1. InGa2AsSb2 (P3m1), under biaxial strain of -1.5% in the (10-10) plane: hybrid DFT (HSE06) elastic strain energy 4.186 meV per atom, mean in-plane stress σ_∥ (positive = tensile) -1.613 GPa